We ran PET-OMAD-S (machine-learned potential) on a Sn atom occupying a Ge lattice site in chalcopyrite cadmium germanium arsenide (1 in 8) and found that its substitutional energy is -0.06 eV. When a Ge atom occupying a Ga lattice site in GaIn$_2$Sb$_3$ (Cm) (1 in 5) is calculated with SCAN (remark: doubtful: it includes the strain energy of another functional's geometry), the substitutional energy is 0.78 eV. When La substituting for Sr in tetragonal SrHfO3 (I4/mcm) (1 in 6) is calculated with DFT-LDA (remark: doubtful: it includes the strain energy of another functional's geometry), the substitutional energy is 1.01 eV. We ran MACE-MPA-0 (machine-learned potential) on a B atom occupying a Si lattice site in HfSiC$_2$ (R3m) (1 in 7) and found that its substitutional energy is 1.84 eV. When a Pd atom occupying a Pt lattice site in GaInPt (F-43m) (1 in 8) is calculated with GGA-PBE (remark: doubtful: it includes the strain energy of another functional's geometry), the substitutional energy is 0.28 eV. When a Sn atom occupying a Ge lattice site (site 2 of 6) in SiGe (P3m1) (1 in 18) is calculated with PBE+D3(BJ), the substitutional energy is 0.47 eV. We ran r²SCAN on a Pb atom occupying a Ga lattice site in AlGaNP (P3m1) (1 in 9) (remark: doubtful: it includes the strain energy of another functional's geometry) and found that its substitutional energy is 4.06 eV. We ran GGA-PBEsol on an Al atom occupying a Ge lattice site (next to 1 Ge and 3 Si) in SnGe$_2$Si$_5$ (P3m1) (1 in 8) and found that its substitutional energy is 0.25 eV. We ran GGA-PBEsol on a Lu atom occupying a Sr lattice site in Cu$_4$SrAs$_2$ (R-3m) (1 in 4) and found that its substitutional energy is 0.24 eV. When Ge substituting for Si (site 1 of 2) in MgSiO3 (Imm2) (1 in 6) is calculated with GGA-PBE, the substitutional energy is 3.09 eV. We ran TPSS on a N atom occupying a C lattice site (site 1 of 2) in silicon carbide (Cmc2$_1$) (under +2% of biaxial strain in the (11-20) plane, 1 in 16) (remark: doubtful: it includes the strain energy of another functional's geometry) and found that its substitutional energy is 0.28 eV. When Al substituting for Si (site 4 of 4) in Hf2TiMoSi4 (Pm) (1 in 16) is calculated with SevenNet-l3i5 (machine-learned potential), the substitutional energy is 0.83 eV. We ran GGA-PBE on a Sb atom occupying a Ti lattice site in TiFe$_2$BaO$_6$ (R3) (1 in 4) and found that its substitutional energy is 4.99 eV. We ran PET-OMat-S+D3(BJ) (machine-learned potential) on Sb substituting for Sn in SnGe2O6 (C2/c) (1 in 4) and found that its substitutional energy is 1.55 eV. We ran PET-OMat-S (machine-learned potential) on a S atom occupying a N lattice site in Mo$_2$Hf$_2$CN (Cmmm) (1 in 4) and found that its substitutional energy is 2.33 eV. We ran SCAN on K substituting for Sr in Sr2TiNbO6 (I4/m) (1 in 6) (remark: doubtful: it includes the strain energy of another functional's geometry) and found that its substitutional energy is 1.57 eV. We ran PET-OMat-S+D3(BJ) (machine-learned potential) on a Pb atom occupying an Al lattice site in Al$_2$YN$_3$ (P-3m1) (1 in 8) and found that its substitutional energy is 6.00 eV. We ran GGA-PBEsol on Au substituting for Zn in Cu2ZnSnS4 (I-4) (1 in 4) and found that its substitutional energy is 1.87 eV. We ran GGA-PBEsol on Sb substituting for Cu in GeCu2O4 (Fddd) (1 in 8) (remark: doubtful) and found that its substitutional energy is -0.22 eV. When a Si atom occupying a B lattice site (next to 6 B) in boron subarsenide (B$_6$As) (1 in 24) is calculated with GGA-PBE, the substitutional energy is 2.22 eV. When a Zn atom occupying a Ga lattice site in a sheet of gallium selenide (1 in 18) is calculated with GGA-PBEsol, the substitutional energy is 0.96 eV. When a Cl atom occupying a Te lattice site in Pb$_2$STe (R-3m) (1 in 7) is calculated with SevenNet-0 (machine-learned potential), the substitutional energy is -1.17 eV. When a Pb atom occupying an In lattice site (next to 6 Te) in tetraindium tritelluride (R-3m) (1 in 16) is calculated with PBE+D3(BJ) (remark: doubtful: it includes the strain energy of another functional's geometry), the substitutional energy is -0.14 eV. When Ba substituting for Cs in CsKAgGaF6 (F-43m) (1 in 4) is calculated with rev-vdW-DF2 (remark: doubtful: it includes the strain energy of another functional's geometry), the substitutional energy is -1.43 eV. We ran GGA-PBEsol on N substituting for C (next to 2 Mo and 4 W) in WMoC2 (Pmm2) (1 in 16) and found that its substitutional energy is -1.41 eV. When Sb substituting for Ge (site 6 of 9) in Ge3Si (P3m1) (1 in 27) is calculated with SevenNet-0 (machine-learned potential), the substitutional energy is 0.34 eV. When S substituting for N (next to 3 Si) in Ge3Si3N8 (P-6) (1 in 16) is calculated with GGA-PBE, the substitutional energy is 4.34 eV. When a Cu atom occupying a Cd lattice site in cadmium aluminate (I4$_1$/amd) (1 in 4) is calculated with PET-OMat-S (machine-learned potential), the substitutional energy is 1.36 eV. When N substituting for Se in 1T-HfSe2 (P-3m1) (1 in 18) is calculated with PBE+D3(BJ) (remark: doubtful), the substitutional energy is 0.33 eV. When a Te atom occupying a S lattice site (next to 3 W) in MoWS$_2$Se$_2$ (P3m1) (1 in 8) is calculated with PBE+D3(BJ), the substitutional energy is 1.44 eV. When Lu substituting for Yb in YbH2 (Pnma) (1 in 16) is calculated with MACE-MPA-0 (machine-learned potential), the substitutional energy is -0.05 eV. When a Zr atom occupying a Hf lattice site in NaCl-type hafnium carbide (1 in 16) is calculated with MACE-MPA-0 (machine-learned potential), the substitutional energy is 0.35 eV.